{"compound": "α-cristobalite SiO2(101) with 4.9 Q³ silanols/nm²", "system": "C atom (in C6H18HfN3; bonded to 3 H and C; one of 2 alike) of the adsorbed product of the step O-Hf(NEtMe)3* + NH3 → O-Hf(NH2)(NEtMe)2* + HNEtMe (earlier: Hf(NEtMe)4 binds at O-H and loses NEtMe as HNEtMe), coverage 0.61 per nm²", "method": "r2SCAN on r2SCAN+rVV10 geometries", "remark": "the product may have lower forms", "Bader charge of C (ground state) [e]": 0.07, "Bader charge of C (with the core hole, counting its charge) [e]": -1.07, "adsorbate's gain of Bader electrons with the core hole (which overstates the charge transfer)": 0.05, "range of the initial-state C 1s shifts over the like atoms (highest less lowest) [eV]": 0.22}